First-principles data

compound  space group  case  functional  remark  work function [eV]
HgSnSeTe  R3m  two-dimensional crystal, 4 layers  PBE+D3(BJ)  doubtful  4.54